Simulation summary

Calculations on TiSn4Se10 (space group P-3m1) with r2SCAN+rVV10 (remark: doubtful: it includes the strain energy of another functional's geometry) yield a formation energy from the elements of -0.61 eV/atom.
Calculations on Cu2Pt6Ca3Ba (space group R3m, no. 160) with r²SCAN yield a N(E) within ~0.4 eV of E_F of 0.437 states/eV per atom, a modulus of rigidity (Hill average) of 46.52 GPa, an isotropic Young's modulus in the Voigt–Reuss–Hill (VRH) scheme of 123.5 GPa, a mixing enthalpy with respect to R-3m Ca2Pt3Cu and R-3m Ba2Pt3Cu of 19.42 meV per atom, a Voigt-Reuss-Hill Poisson ratio ν_VRH of 0.327 and a speed of sound (longitudinal, polycrystalline) of 3.971 km/s.
Calculations on a neutral Au vacancy (10-fold site) in Rb7Au5O2 (space group Immm) (28-atom cell, from the pure elements) with GGA-PBEsol (remark: doubtful: a label or description may not fit the structure that was computed) yield a formation energy of 0.70 eV.
With BEEF-vdW, we obtain for cobalt incorporated on the rhodium sublattice (Co_Rh) in ZnPt2Rh (space group Cmmm, no. 65) (1/8 substitution) a N(E) within ~0.4 eV of E_F of 0.793 states/eV per atom, a spin polarization around the Fermi energy of -6.00 %, a total spin moment per cell of 1.218 μ_B and a largest atomic spin magnetic moment of 1.687 μ_B.
With r²SCAN, we obtain for Sr substituting for Y in CaY2Al9 (space group R-3m) (1 in 8) an energy of substitution of 1.15 eV.
Calculations on CsICl6 (space group R-3m) with DFT-LDA yield a volume per atom of 28.0 Å³ per atom.
Calculations on a neutral oxygen vacancy (V_O) (site 4 of 4) in monazite EuPO4 (24-atom supercell, referenced to the pure elements) with GGA-PBEsol yield a formation energy of 3.48 eV.
With PBEsol+DMFT, we obtain for a (010)-oriented FeN2 surface (space group Pnnm, no. 58) (film 9.1 angstroms in thickness) a calculated band gap E_g of 0.00 eV.
Calculations on iron incorporated on the vanadium sublattice (Fe_V) in VBa2S4 (space group I4/mmm, no. 139) (1/5 substitution) with PET-OMat-S (machine-learned potential) yield an energy of substitution of 1.97 eV.
Calculations on a (001) surface slab of Nb3Ti3Zr (≈15-Å-thick layer with the outermost Zr substituted by Hf, indices in the ordered crystal's lattice basis) with HSE yield a calculated band gap E_g of 0.00 eV.
With GGA-PBEsol, we obtain for a (010)-oriented GaInB2As4 surface (space group P1, no. 1) (film 7.4 angstroms in thickness) a surface energy per unit area of 0.60 J/m^2.
Calculations on a (11-20)-oriented CaAl2Si2-type Mg2BaAs2 surface (film 6.7 angstroms in thickness) with HSE yield an EA of 2.89 eV.
Calculations on Au substituting for Nb (12-fold site) in Nb5Se4 (space group I4/m) (1 in 15) with HSE yield an energy of substitution of 1.39 eV.
Calculations on phosphorus incorporated on the carbon sublattice (P_C) (next to 5 Nb) in NbTiCN (space group P-6m2, no. 187) (doped with 16.7% phosphorus) with GGA-PBEsol yield a N(E) within ~0.4 eV of E_F of 0.475 states/eV per atom.
Calculations on lithium incorporated on the zinc sublattice (Li_Zn) (next to 4 S) in Zn2Mg2S3Se (space group R3m, no. 160) (1/8 substitution) with HSE (remark: doubtful: the run may have ended in a false, metastable or unconverged electronic or spin state) yield a calculated width of the largest electronic gap close to E_F of 3.223 eV, a total spin moment per cell of 0.000 μ_B and a largest atomic spin magnetic moment of 0.078 μ_B.
Calculations on Sc5SiTe5 (space group C2/m, no. 12) with r2SCAN+SOC (remark: doubtful: it includes the strain energy of another functional's geometry) yield a formation energy from the elements of -1.31 eV/atom.
Calculations on zinc incorporated on the gallium sublattice (Zn_Ga) (site 1 of 3) in AlGa3N3P (space group Pm, no. 6) (1/12 substitution) with HSE (remark: doubtful) yield a total spin moment per cell of 0.000 μ_B and a largest atomic spin magnetic moment of 0.000 μ_B.
With PET-OMat-S (machine-learned potential), we obtain for the (10-10) surface of Ca3Ag3AsSb2 (space group P-62m) (6.3 Å film) a surface energy per unit area of 0.74 J/m^2.
With DFT-LDA, we obtain for a (010)-oriented MnTi4Zr surface (space group C2/m, no. 12) (film 8.9 angstroms in thickness) a N(E) within ~0.2 eV of E_F of 1.414 states/eV per atom.
With optPBE-vdW, we obtain for bismuth incorporated on the nickel sublattice (Bi_Ni) in WNiO4 (space group P2/c, no. 13) (1/4 substitution) (remark: not the ground state; doubtful: it includes the strain energy of another functional's geometry) an energy of substitution of 0.18 eV.
With PBEsol+D3, we obtain for SnSi5N8 (space group Pm, no. 6) a calculated width of the largest electronic gap close to E_F of 3.127 eV and a calculated gap between the highest occupied and lowest unoccupied levels of 3.127 eV.
Calculations on germanium incorporated on the silicon sublattice (Ge_Si) (site 5 of 5) in W4TaSi10 (space group I4/mmm, no. 139) (doped with 10% germanium) with r2SCAN+SOC yield a N(E) within ~0.4 eV of E_F of 0.164 states/eV per atom.
With HSE12s, we obtain for a (10-10)-oriented CaBa5 surface (space group P-62m, no. 189) (film 6.4 angstroms in thickness) (remark: doubtful: the cells may differ in a second way, such as a distortion that only some of them made, so their differences needn't come from the stated change) a N(E) within ~0.2 eV of E_F of 1.626 states/eV per atom.
With HSE, we obtain for FeIr2Ga4 (space group C2/m) a net spin moment of 0.38 Bohr magnetons per atom.